Task: estimate the r²SCAN on a learned potential's paths result for oxygen diffusion via vacancies in rock-salt SrO (ion charge: -2, path: the easiest).
Answer: migration barrier 1.65 eV

Q: What does r²SCAN with HSE06 band edges give for the N_O defect in YBiO₄ [P2/c, monoclinic] (site 4g at 0.25 0.45 0.98) (remark: further charges may be stable)?
A: The zero phonon line (hole capture at charge -1) is 1.86 eV, the relaxation energy (hole capture at charge -1) is 0.47 eV, the mean phonon energy (hole capture at charge -1) is 43 meV, the lower bound on the Huang Rhys factor (hole capture at charge -1) is 10.8, the classical barrier to nonradiative capture (hole capture at charge -1) is 1.05 eV and the emission peak if radiative (hole capture at charge -1) is 1.40 eV.

Task: estimate the r2SCAN result for the Mg(NO₃)₂ (111) surface [Pa3̄, cubic] (top layer 3 O, then N₃O₃).
Answer: filled surface states above valence top 0.23 eV, empty surface states below conduction bottom 0.28 eV and tensile surface stress averaged over directions 0.2 N/m

Q: What does r²SCAN with HSE06 band edges give for Ta vacancy in Li4Ta3NbO12 [R3] (site 3a at 0 0 0.39)?
A: The transition level above valence band (+3/+2) is 1.39 eV, the transition level below conduction band (+3/+2) is 3.80 eV, the transition level above valence band (0/-5) is 2.32 eV and the transition level below conduction band (0/-5) is 2.87 eV.

Task: estimate the HSE06 result for the Pᵢ defect in chalcopyrite Ga₀.₅Al₀.₅P (remark: further charges may be stable).
Answer: transition level above valence band (+3/+1) 0.21 eV, transition level below conduction band (+3/+1) 2.07 eV, transition level above valence band (+1/0) 0.84 eV, transition level below conduction band (+1/0) 1.44 eV, transition level above valence band (0/-1) 1.37 eV and transition level below conduction band (0/-1) 0.92 eV

Task: estimate the HSE06 result for the Ba₃Ga₂ZrO₈ (112̄2) surface [P3̄m1, trigonal] (top layer Ga, then BaO, from the bulk band edges).
Answer: electron affinity 0.05 eV

Q: What does r²SCAN with HSE06 band edges give for the Coᵢ defect in ferroelectric orthorhombic ZrO₂ (remark: further charges may be stable)?
A: The emission width at 300 K (electron capture at charge +2) is 0.70 eV.

Q: What does r2SCAN give for ordered ZnTe₀.₁₂₅Se₀.₈₇₅ [F4̄3m, cubic]?
A: The volume is 23.4 Å³ per atom.

Q: What does RPA+ on r²SCAN's orbitals give for Zrᵢ migration in zinc-blende BN (net charge +4) (remark: In r2SCAN a form with the displaced host atom further from the guest, or the host further rearranged, lies up to 0.6 eV below the lowest compact form; this method missed its lab check)?
A: The migration barrier (in all three dimensions) is 3.81 eV.

Task: estimate the PBE0 result for Be on Ga's site next to Si on Ga's site in β-Ga2O3 [C2/m].
Answer: binding energy (positive if they attract) (Be_Ga(0) + Si_Ga(+1) → Be_Ga–Si_Ga(+1)) -0.02 eV and binding energy (positive if they attract) (Be_Ga(-1) + Si_Ga(+1) → Be_Ga–Si_Ga(0)) 0.35 eV

Task: estimate the r²SCAN+rVV10 with HSE06 band edges result for Sb on Al's site in Al2BiSb [I-42d] (in the growth that favours it most).
Answer: formation energy with Fermi level at valence band top (charge +2) 1.00 eV, formation energy with Fermi level at valence band top (charge +1) 1.38 eV, formation energy with Fermi level at valence band top (charge 0) 2.10 eV, formation energy with Fermi level at valence band top (charge -1) 3.31 eV, formation energy with Fermi level at valence band top (charge -2) 4.61 eV and formation energy with Fermi level at valence band top (charge -3) 6.38 eV

Task: estimate the r2SCAN result for the CuGa₂AsSe₂ (116) surface [I4̄m2, tetragonal] (top layer CuGa₂AsSe₂, then CuGa₂AsSe₂).
Answer: theoretical gap at face 0.19 eV